Formula	Symmetry	Theory	Result
ScPtSr2O6	Fm-3m	r²SCAN	Sr 4d partial density of states at the Fermi level per eV per Sr atom 0.062; Pt 5d partial density of states at the Fermi level per eV per Pt atom 1.35; Sc 3d partial density of states at the Fermi level per eV per Sc atom 0.015; O 2p partial density of states at the Fermi level per eV per O atom 0.37
Sn3Ga3Mg8	P-1	r²SCAN	Ga 4s partial density of states at the Fermi level per eV per Ga atom 0.11; Ga 4p partial density of states at the Fermi level per eV per Ga atom 0.42; Sn 5s partial density of states at the Fermi level per eV per Sn atom 0.062; Sn 5p partial density of states at the Fermi level per eV per Sn atom 0.42
NiCo4Ti5	P4/mmm	r²SCAN	Ti 3d partial density of states at the Fermi level per eV per Ti atom 0.91; Co 3d partial density of states at the Fermi level per eV per Co atom 0.21; Ni 3d partial density of states at the Fermi level per eV per Ni atom 0.65
In2GaTe4	I-42m	r²SCAN+rVV10	In 5s partial density of states at the Fermi level per eV per In atom 0.37; In 5p partial density of states at the Fermi level per eV per In atom 0.17; Ga 4s partial density of states at the Fermi level per eV per Ga atom 0.034; Ga 4p partial density of states at the Fermi level per eV per Ga atom 0.048; Te 5s partial density of states at the Fermi level per eV per Te atom 0.032; Te 5p partial density of states at the Fermi level per eV per Te atom 0.25
Co3Pd5	Cmmm	r²SCAN	Co 3d partial density of states at the Fermi level per eV per Co atom 0.78; Pd 4d partial density of states at the Fermi level per eV per Pd atom 0.42
ordered RhIn0.75Ga0.25	P4/mmm	r²SCAN	Rh 4d partial density of states at the Fermi level per eV per Rh atom 0.37; In 5s partial density of states at the Fermi level per eV per In atom 0.018; In 5p partial density of states at the Fermi level per eV per In atom 0.15; Ga 4s partial density of states at the Fermi level per eV per Ga atom 0.020; Ga 4p partial density of states at the Fermi level per eV per Ga atom 0.13
Zn5Mg6Sr3	Pmmn	r²SCAN	Sr 4d partial density of states at the Fermi level per eV per Sr atom 0.91; Zn 3d partial density of states at the Fermi level per eV per Zn atom 0.005
GaRh2Mg3Y3	P-62m	r²SCAN	Y 4d partial density of states at the Fermi level per eV per Y atom 0.80; Rh 4d partial density of states at the Fermi level per eV per Rh atom 0.30; Ga 4s partial density of states at the Fermi level per eV per Ga atom 0.017; Ga 4p partial density of states at the Fermi level per eV per Ga atom 0.76